Calculated properties

Q: What does HSE06 ΔSCF on r2SCAN+rVV10 geometries give for a C atom (bonded to 2 H, N and C; C-N 1.49 Å, C-C 1.52 Å) of intact adsorbed Hf(NEtMe)4 on SiO₂(101) (α-cristobalite, 4.9 F nm⁻²) (coverage 0.61 × 10¹⁴ cm⁻²) (remark: not checked against measurements)?
A: The core-level C 1s binding-energy shift (relative to C bonded to 2 H, N and C in gaseous Hf(NEtMe)4) is 1.09 eV.

Task: estimate the r2SCAN ΔSCF on r2SCAN+rVV10 geometries result for a C atom (bonded to 3 H and C; one of 12 alike) of intact adsorbed Hf(OtBu)4 on Ru(0001)-(2×2) with 0.25 ML of O in hcp sites (coverage 0.57 × 10¹⁴ cm⁻²) (remark: not checked against measurements; a bond of the surface opens).
Answer: core-level C 1s binding-energy shift (relative to C bonded to 3 H and C in gaseous Hf(OtBu)4, after adding the adsorbate-free surface's work function) -0.18 eV, initial-state part of the C 1s shift (relative to C bonded to 3 H and C in gaseous Hf(OtBu)4, after adding the adsorbate-free surface's work function) 1.00 eV and final-state (screening) part of the C 1s shift (relative to C bonded to 3 H and C in gaseous Hf(OtBu)4, after adding the adsorbate-free surface's work function) -1.18 eV